Computed values

We ran r²SCAN on Al_Ga defect near the interface between amorphous Al₂O₃ and the amorphous InGaZnO₄ beneath it (0.3 Å into the amorphous InGaZnO4 from interface 2, at a site bonded to 5 O) (remark: one site in one model; a metastable level in HSE06; the glass itself may hold the carrier; involves a charge at which the stack's own anions bond to each other; not converged with the cell's size; the same calculation in HSE06 missed its lab check) and found that its E(+2/+1) − EV, with EV of amorphous InGaZnO₄ is 0.40 eV.
When an O vacancy near the interface of amorphous SiO2 on amorphous InGaZnO4 (model 2) (0.5 Å into the amorphous InGaZnO4 from interface 2) is calculated with HISS (remark: one site in one model; one charge is only metastable; the glass itself may hold the carrier; the defect moves or rebonds away from this site; a lower structure may be missing; the same calculation in HSE06 missed its lab check), the E(+2/0) − EV, with EV of amorphous InGaZnO₄ is 3.68 eV.
When an O vacancy with added S near the interface of amorphous HfO2 on amorphous InGaZnO4 (5.7 Å into the amorphous HfO2 from interface 1) is calculated with HSE (remark: one site in one model; one charge is only metastable; the defect moves or rebonds away from this site; includes a wider rearrangement of the stack; its depth differs with its charge; this method missed its lab check), the E(+2/+1) − EV, with EV of amorphous InGaZnO₄ is 3.64 eV.